Calculated properties

## Ni5Th3 in P-62m
r2SCAN results
average QTAIM charge of Th: 1.41 e
average QTAIM charge of Ni: -0.85 e